Calculated properties

When monoclinic P21/c Hf0.5Zr0.5O2 co-doped with La (3.12%) and P (3.12%) on the cation sublattice (zero stress, one Hf15Zr15LaPO64 special quasirandom structure (SQS)) is calculated with HSE06 on r2SCAN+rVV10 geometries (remark: not checked against measurements), the calculated band gap (counting any defect levels) is 5.4 eV.